Simulation summary

formula	symmetry	functional	result
BaCu3Ga2	Cmcm, #63	phonons alone in r²SCAN, at 300 K	conduction-electron mean free path at 300 K calculated with r2SCAN plus any correction for spin-orbit interaction 4.4 nm; phonon-limited electrical resistivity at 300 K (r2SCAN, including any spin-orbit correction) 53.95 micro-ohm cm
Al2CTa3	P4_132, #213	the Boltzmann equation for a metal (on r²SCAN's electron-phonon coupling, with PBEsol's spin-orbit correction)	conduction-electron mean free path at 300 K calculated with r2SCAN plus any correction for spin-orbit interaction 4.6 nm; phonon-limited electrical resistivity at 300 K (r2SCAN, including any spin-orbit correction) 96.31 micro-ohm cm; electrical resistivity of a square nanowire 8 nm wide at 300 K (r2SCAN, with any SOC correction) 152.5 micro-ohm cm; Drude scattering time τ at 300 K 13.6 fs; r2SCAN electrical resistivity anisotropy ratio (max/min, including any SOC correction) 1.00; lowest principal value of ρ_e-ph at 300 K from r2SCAN with any correction for spin-orbit interaction 96.31 micro-ohm cm